AgZnNbO4 in I-4 (under biaxial strain of +1.5% in the (001) plane) was studied in PET-OMat-S+D3(BJ) (machine-learned potential), where its volume per atom equals 16.8 Å³ per atom.

Within CHGNet 0.3.0 (machine-learned potential), Ca8Pd6CuAg in Fmm2 (under biaxial strain of -3% in the (100) plane) is found to have a volume per atom of 23.8 Å³ per atom.

MgRuCo2C in P4/mmm (-1.5% biaxial strain in the (001) plane) was studied in r²SCAN (remark: doubtful), where its volume per atom equals 11.3 Å³ per atom.

Within SevenNet-l3i5 (machine-learned potential), SrAuO2 in P4/mmm is found to have a volume per atom of 15.8 Å³ per atom.

IrCu5Al in R3m was studied in r²SCAN, where its volume per atom equals 12.5 Å³ per atom.

Within GGA-PBEsol, HgCd4Te5 in R3m is found to have a volume per atom of 34.3 Å³ per atom.

Cu3AuIn5Sn3 in Cm was studied in GGA-PBEsol, where its volume per atom equals 21.6 Å³ per atom.

Within PET-OMat-S (machine-learned potential), Ca3Cu2O4Cl2 in I4/mmm is found to have a volume per atom of 14.9 Å³ per atom.

Nb4GaC2Sb in P-6m2 (under 3 GPa) was studied in r²SCAN, where its volume per atom equals 14.9 Å³ per atom.

Within r²SCAN, Pb3SnTe4 in Cmmm is found to have a volume per atom of 34.3 Å³ per atom.

Rh3IrAl4 in P4/mmm (under 2.5 GPa) was studied in vdW-DF-C09, where its volume per atom equals 13.3 Å³ per atom.

Within r²SCAN, MnRuRhGe in F-43m is found to have a volume per atom of 13.6 Å³ per atom.

Within GGA-PBEsol, Fe2PtNiN in P4/mmm (under 10 GPa) is found to have a volume per atom of 10.5 Å³ per atom.

C6H12Se2 in P-1 was studied in HSE06+D3, where its volume per atom equals 10.8 Å³ per atom.

Within GGA-PBEsol, CuAg5As2S8 in C2 is found to have a volume per atom of 21.1 Å³ per atom.

K2PbAs2 in Ibam was studied in r²SCAN, where its volume per atom equals 35.6 Å³ per atom.

Within rev-vdW-DF2, HfTiPt2S8 in P2/m is found to have a volume per atom of 19.7 Å³ per atom.

MgVN2 in P6_3/mmc was studied in OFR2, where its volume per atom equals 9.0 Å³ per atom.

Cr4CN in I-4m2 was studied in r²SCAN, where its volume per atom equals 9.6 Å³ per atom.

Within r2SCAN+D3(BJ), VNbO5 in P4/nmm (+0.75% uniaxial strain parallel to [100]) is found to have a volume per atom of 13.1 Å³ per atom.

Within HSE, Na2Hg2CaBi2 in R-3m (under biaxial strain of -2% in the (0001) plane) is found to have a volume per atom of 29.7 Å³ per atom.

Within r²SCAN, CaYAg2Ga4 in Amm2 is found to have a volume per atom of 19.6 Å³ per atom.

Within GGA-PBEsol, Ce2CuO4 in I4/mmm is found to have a volume per atom of 12.9 Å³ per atom.

CFN in Pmmn (at 1.5 GPa) was studied in r2SCAN+D3(BJ), where its volume per atom equals 14.3 Å³ per atom.